First-principles data

formula & symmetry & method & remark & energy of mixing ΔE_mix (reference states: NbWO5 and VWO5, both in space group C2/c) [meV per atom] \\
\hline
NbO10VW2 & C2 & HSE06 & doubtful: it includes the strain energy of another functional's geometry & -54.90 \\